DFT results

Formula & Symmetry & Case & Functional & DOS within ~0.2 eV of E_F [states/eV per atom] \\
\hline
orthorhombic TaMo & Cmmm, No. 65 & (010) surface plane, film 7.0 angstroms in thickness & DFT (PBE) & 1.031 \\